At the DFT (r2SCAN) level, B1 Ni8 P2 (C2/m, #12) shows a shear modulus of 51.9 GPa, a Young's modulus of 145 GPa, a Poisson ratio of 0.39, a density of 8.11 g/cm³, a hydrostatic bulk modulus of 220 GPa and a universal anisotropy index of 1.3.